Calculated properties

Compound & Space group & System & Theory & Remark & Result \\
\hline
BiSb$_3$Se$_4$Te$_2$ & - & neutral Bi-on-Se antisite defect (site 2 of 4) in a sheet, supercell size: 20 atoms & PBEsol & doubtful & work function 4.89 eV \\
tantalum ditelluride & R$\bar{3}$m & ultrathin sheet, 3-layer-thick film & PBE+D3(BJ) & - & mean distance to the nearest neighbour 2.789 Å; height between the outermost atoms 17.40 Å; mean spacing of the layers 6.848 Å \\